Simulation summary

At the r2SCAN meta-GGA level, HoMnGe (Pnma, no. 62) shows a CIELAB lightness of 72, an a* of -2, a CIELAB b* of -3 and a chroma in the CIE L*a*b* colour space of 3.